NbCo2Ni (space group R-3m), (0001) surface, 6.2 Å thick film by vdW-DF2 → net moment 0.28 μB/atom
MoRu4Co (space group P-6m2), (11-20) surface, 4.0 Å thick film by r2SCAN+rVV10 → net moment 0.59 μB/atom
Co5Pd (space group P-3m1), (10-10) surface, 4.4 Å thick film by r²SCAN → net moment 1.65 μB/atom
BaCoO2 (space group P3_121), (10-10) surface, 11.5 Å thick film by GGA-PBEsol → net moment 0.75 μB/atom
FePt2Ni (space group I-4m2) by GGA-PBEsol → net moment 1.07 μB/atom
FeRh2Pt (space group I-4m2), (100) surface, 5.7 Å thick film by GGA-PBEsol → net moment 1.02 μB/atom
Co4PdNi (space group P3m1), (11-20) surface, 7.6 Å thick film by r²SCAN → net moment 1.45 μB/atom
Ti3VFe4 (space group P4/mmm), (110) surface, 6.1 Å thick film by r²SCAN (remark: doubtful) → net moment 0.27 μB/atom
EuAu2Ge2 (space group I4/mmm), (100) surface, 4.4 Å thick film by LDA+U+SOC → net moment 1.43 μB/atom
MgCr5Te3Se5 (space group Cm) by TPSS → net moment 1.14 μB/atom
UAuSn (space group P6_3/mmc), (11-20) surface, 5.0 Å thick film by GGA-PBEsol → net moment 1.02 μB/atom
Mg2TiAu3 (space group P4/mmm), (101) surface, 9.1 Å film by r²SCAN → net moment 0.20 μB/atom